orthorhombic In2Al3P5 in Imm2, (100) surface, 6.0 Å thick by DFT-PBEsol → electron affinity 4.98 eV
monoclinic Ga2Al3P2As3 in Cm by PET-OMat-S (machine-learned potential) → Hill-averaged shear modulus GH 42.37 GPa, modulus of elasticity (Hill average) 105.7 GPa
trigonal BAlN2 in P3m1, (11-20) surface, 7.1 Å thick by MS2 → theoretical Eg 2.67 eV
hcp Al in P63/mmc, neutral O interstitial, 36-atom cell, from the pure elements by MACE-MPA-0 (machine-learned potential) → formation energy E_f -3.92 eV
tetragonal Ge2CO2 in I-4m2 by PBE+D3(BJ) → volume 12.3 Å^3/atom
AlSb (aluminium antimonide), thin (11-20)-oriented layer, approximately 11 Å thick, with P on the outermost Sb sites by DFT-HSE06 → IP 5.78 eV
hexagonal Ni3Sn, (0001) surface, 4.2 Å thick by DFT-PBEsol → work function φ 4.74 eV
monoclinic Fe2Co2Ni in C2/m by DFT-PBE → volume 11.3 Å^3/atom
WMo in Cmmm by DFT-PBE (remark: doubtful: it includes the strain energy of another functional's geometry) → E_f 0.01 eV atom⁻¹
CdSe (cadmium(II) selenide), thin (10-10)-oriented layer, approximately 15 Å thick, with Te on the outermost Se sites by DFT-HSE06 → IP 5.56 eV
MgCr2O4 in Fd-3m by DFT-PBEsol (remark: not the ground state) → conduction-band effective mass 1.00 m_0
LiAgBiNbO6 in R3 by DFT-PBEsol (remark: doubtful: the gap is so narrow that the bands may be inverted) → conduction-band effective mass 1.31 m_0